DFT results

We ran DD-r2SCAN on a substitutional C impurity at the O site in HfZrO4 (Pc) (O position, neighbour shell 1 Hf + 2 Zr averaging 2.11 Å, spin moment 1 μB at q = +1, 0 μB at q = 0, metastable at q = +1) (remark: one charge is never the lowest (negative U)) and found that its (+/0) donor level above the valence band is 3.44 eV and its (+/0) donor level below the conduction band is 2.90 eV.

When the oxygen interstitial (O_i) in the vicinity of the SiO2–4H-SiC(1-100) interface (0.1 Å from interface 2 on the a-SiO2 side, q = +2: 1 C + 2 Si neighbours, q = -2: 2 Si neighbours) is calculated with HISS (remark: one site in one model; the same calculation in HSE06 missed its lab check), the effective U for charge state +1 is 0.94 eV.

We ran LAK on r2SCAN geometries on an O atom (bonded to 1 In and 2 Ga; 2.51 Å from the defect) at interstitial H (charge -1; as H on metal; nearest metals Ga at 1.8 Å, In at 2.1 Å, In at 2.4 Å, In at 3.3 Å and Ga at 3.5 Å) in amorphous indium gallium oxide with an atomic In:Ga ratio of 1:2 (remark: such values missed their lab check; a learned potential made the glass; usually not the lowest form at this charge; includes a lasting rearrangement of the glass) and found that its ¹⁷O C_Q is 5.01 MHz.

When a complex of a missing N atom and a H interstitial defect in β-Si3N4 (N site, CN = 3 (Si), d_avg = 1.74 Å, M = 1 μB (q = -1), 0 μB (q = -2), metastable at q = -2) is calculated with DD-r2SCAN (remark: one charge is never the lowest (negative U)), the (-/2-) double acceptor level above the valence band is 4.68 eV and the (-/2-) double acceptor level below the conduction band is 2.27 eV.

When an O atom (bonded to 1 In and 2 Ga; 2.07 Å from the defect) at an O vacancy (charge +2; the missing O was bonded to 4 Ga; nearest metals Ga at 2.1 Å, Ga at 2.3 Å, Ga at 2.4 Å, Ga at 2.7 Å and Ga at 3.1 Å) in amorphous indium gallium oxide with an atomic In:Ga ratio of 1:5 is calculated with r²SCAN (remark: such values missed their lab check; a learned potential made the glass; includes a lasting rearrangement of the glass), the ¹⁷O C_Q is 5.36 MHz and the asymmetry parameter η of the electric field gradient tensor is 0.75.

We ran r²SCAN on Si3Ge (P-4m2) doped with boron to 3.8×10²⁰ cm⁻³ (1.04% of the silicon sites) (ordered alloy, neutral-dopant supercell, site adjacent to 4 Si atoms, cell held at the pristine r2SCAN lattice, -42m point symmetry at the site, spin-orbit coupling omitted) (remark: not checked against measurements; another form is close in energy, and other methods may prefer it) and found that its EV − EF (undoped host with the same number of holes in jellium) is 0.187 eV.

When a substitutional Pt impurity at the Si site in zinc blende SiGe (F-43m) (an ordered alloy, charge -2, atom: Si with 4 Ge at 2.34 to 2.40 Å, 4.0 Å from the defect) is calculated with PBEsol ΔSCF on r2SCAN geometries (remark: such values missed their lab check; metastable, as the same atoms form a lower defect; the ground state's spin is unsure; one k-point can split like atoms by about 0.3 eV; the frozen core may make Si's shifts 10 to 20% too large), the Si 2p core-level binding energy shift from the defect-free crystal is -0.64 eV.

We ran r²SCAN on an O atom (bonded to 4 In at 2.10 to 2.24 Å) in In2O3 with an amorphous structure (quenched structure 7, no defects) (remark: such values missed their lab check; a learned potential made the glass) and found that its ¹⁷O C_Q is 2.36 MHz and its asymmetry parameter η of the electric field gradient tensor is 0.69.

We ran PBEsol on HSE06 geometries on a complex of a substitutional C impurity at the O site and a substitutional Cl impurity at the O site in m-ZrO2 (charge 0, spin 1/2, on the O site with 4 Zr at a mean 2.21 Å and the O site with 3 Zr at a mean 2.09 Å, about C1 symmetry, nucleus: O with 3 Zr at 2.04 to 2.18 Å, 4.27 Å from the atom with the most spin) (remark: this charge is never the stable one) and found that its Fermi contact hyperfine coupling a_iso of ¹⁷O is -3.98 MHz, its electron–nuclear dipolar coupling constant T for ¹⁷O (A∥ = A_iso + 2T) is -2.89 MHz and its net spin within the atom's Voronoi cell is 0.018 electrons.

We ran PBE0-D3(BJ)//ωB97X-D3(BJ) on the protolytic elimination of CH3CHCH2 from Mo(CH2CHCH2)4 + HCOOH to form Mo(CH2CHCH2)3(HCOO) in the gas phase (remark: the same calculation in ωB97M-V missed its lab check on activation energies; part of the path wasn't followed, so the barrier may be higher) and found that its singlet TS enthalpy relative to isolated reactants (T = 298 K) is 96.7 kJ/mol.

When an O atom (neighbours Zn at 1.88 Å (which has 4 O), Zn at 1.91 Å (4 O), Zn at 1.93 Å (4 O); 2.98 Å from the defect) at an O vacancy (charge 0; the missing O was bonded to 2 In, 1 Ga and 1 Zn; nearest metals In at 2.3 Å, In at 2.4 Å, Zn at 2.5 Å, Ga at 3.0 Å and Zn at 3.2 Å) in a-InGaZnO (In:Ga:Zn = 2:1:3) is calculated with HSE06 on r2SCAN geometries (remark: such values missed their lab check; a learned potential made the glass), the ¹⁷O C_Q is 5.84 MHz and the asymmetry parameter η of the electric field gradient tensor is 0.24.

We ran BEEF-vdW on rev-vdW-DF2 geometries on an ordered monolayer of the alkyne C14H26 (R-C≡CH → RCC* + ½ H2, R = dodecyl) on unmodified silver (111) (coverage 5.56 molecules nm⁻², 2 per surface cell) (remark: not checked against measurements) and found that its per-molecule reaction energy ΔEr (from the uncoated surface and gaseous reactant, ΔEr < 0 favorable) is -0.42 eV and its Φ_bare is 4.65 eV.

When a Ga atom (bonded to 4 O; 3.87 Å from the defect) at interstitial H (charge -1; as H on metal; nearest metals Zn at 1.7 Å, Ga at 1.7 Å, Zn at 2.5 Å, Zn at 2.9 Å and Zn at 3.1 Å) in amorphous In-Ga-Zn oxide (In:Ga:Zn = 1:3:6) is calculated with HSE06 on r2SCAN geometries (remark: such values missed their lab check; a learned potential made the glass; usually not the lowest form at this charge), the gallium-71 quadrupolar coupling C_Q is -19.0 MHz.

When the surface reaction MoI4_ads → MoI3_ads + I_ads on Mo(110) with 7.1 × 10¹⁴ cm⁻² of preadsorbed CH3 (lateral cell area: 1.12 nm²) is calculated with harmonic transition-state theory on optB88-vdW//rev-vdW-DF2 (remark: the same calculation in rev-vdW-DF2 missed its lab check on clean surfaces' barriers; the layer rearranges into a higher form than its reference, and a lower one may exist; an adsorbed state may be short-lived; may be too fast, as any rise to the separated fragments isn't counted), the log10 of the forward rate constant in s⁻¹ at 200 °C is 6.6, the log10 of the forward rate constant in s⁻¹ at 300 °C is 7.7 and the log10 of the forward rate constant in s⁻¹ at 400 °C is 8.4.

When the band of the skeletal bend at C bonded to two C, O and Ru (mixed with the skeletal bend at C bonded to two C and O; the 3rd highest in wavenumber of 4 such; one mode per cell) at the reacting site after the step Cu(acac)2 → Cu(acac)* + acac* on Ru(0001) (clean) (A_cell = 1.0 nm²) is calculated with r2SCAN+rVV10 (remark: not checked against measurements; the product may have lower forms), the infrared intensity I⊥ (per cell, field perpendicular to the surface plane) is 0.0 km/mol.

When a substitutional vanadium impurity at the Ta site in ferroelectric LiTaO3 is calculated with HSE, the V–O nearest-neighbour bond length for charge -3 is 2.06 Å and the off-centre displacement of the V atom at charge -3 is 0.10 Å.

We ran HSE06 on r2SCAN geometries on an O atom (bonded to 1 Ga and 3 Zn; 3.85 Å from the defect) at interstitial H (charge +1; as a hydroxyl; nearest metals Ga at 2.2 Å, Ga at 2.4 Å, Zn at 2.5 Å, In at 3.0 Å and In at 3.0 Å) in a-InGaZnO (In:Ga:Zn = 3:2:1) (remark: such values missed their lab check; a learned potential made the glass) and found that its ¹⁷O C_Q is -2.33 MHz.

We ran ωB97M-V//r2SCAN+rVV10 on O3 on bare TiO2 anatase (001) (non-dissociative adsorption, θ = 0.78 nm⁻²) (remark: the real surface's reconstruction is left out; the surface is metastable, as it has a lower form; at best metastable, as a reacted form is lower in r2SCAN+rVV10; a bond of the surface opens) and found that its binding energy to the surface (negative if bound) is -1.43 eV.

When a substitutional Bi impurity at the As site in cubic InAs (F-43m) (charge state 0, 1×10²⁰ defects per cm³) is calculated with HSE06 (partly with r2SCAN force constants) + T-matrix and Boltzmann transport (remark: the same calculation in r2SCAN missed its lab check), the average phonon-defect scattering rate at 0.5 THz due to force-constant changes only is 0.014 ns⁻¹, the average phonon-defect scattering rate at 1 THz due to force-constant changes only is 0.51 ns⁻¹, the average phonon-defect scattering rate at 1.5 THz due to force-constant changes only is 33 ns⁻¹ and the average phonon-defect scattering rate at 2 THz due to force-constant changes only is 21 ns⁻¹.

When As on Si sites at the (211) twin boundary in C11b WSi2 (on the Si site under the strongest compression, 1 solute/0.85 nm²) is calculated with r²SCAN (remark: not checked against measurements), the segregation energy from substitutional solution in the WSi2 bulk (negative when the solute is bound) is 0.02 eV.

When the antipolar Pbca phase of HfO2 with La substituted on 6.25% of the cation sites and 1.56% of the O sites vacant for charge compensation (epitaxially strained to the (001) plane of the polar phase at -3% biaxial strain, in its own lowest-energy orientation, single Hf30La2O63 SQS) is calculated with r2SCAN+rVV10 (remark: not checked against measurements), the energy difference from the polar Pca2_1 film, E − E_film(Pca2_1) is -79.8 meV per formula unit.

When an O atom (bonded to 3 In and 1 Ga at 2.03 to 2.31 Å) in amorphous indium gallium oxide with an atomic In:Ga ratio of 2:1 (quenched structure 6, no defects) is calculated with r²SCAN (remark: such values missed their lab check; a learned potential made the glass), the ¹⁷O C_Q is 2.19 MHz and the asymmetry parameter η of the electric field gradient tensor is 0.55.

We ran PBEsol on HSE06 geometries on a substitutional Co impurity at the Ga site in InGaZnO4 (P2/m) (Ga and Zn ordered in rows, charge -1, spin 3/2, about Cs symmetry, nucleus: Zn with 4 O at 1.94 to 2.01 Å, 3.31 Å from the atom with the most spin, mean of 2 alike) and found that its net spin within the atom's Voronoi cell is 0.006 electrons.

We ran ωB97M-V//ωB97X-D3(BJ) on the gas-phase addition Mo((CH3)3CN)2Cl2 + HCl → Mo((CH3)3CNH)((CH3)3CN)Cl3 and found that its κ_Eckart (highest TS, 100 °C) is 2.2, its κ_Eckart (highest TS, 200 °C) is 1.6, its κ_Eckart (highest TS, 300 °C) is 1.4 and its κ_Eckart (highest TS, 400 °C) is 1.3.